{"formula": "TaSiAs", "sg": "P4/nmm", "case": "interstitial H", "xc": "LDA", "binding energy for single-H insertion [eV]": -1.04, "ΔV_rel(H_i) [Å3]": 3.4, "change in the cell's net magnetic moment due to a single hydrogen interstitial [μ_B]": 0.00}